[r2SCAN] Ta7Al (Im-3m, No. 229): atomic volume = 18 Å3/atom
[r2SCAN+rVV10] ordered AgGaTe1.5S0.5 (C2, No. 5): atomic volume = 28 Å3/atom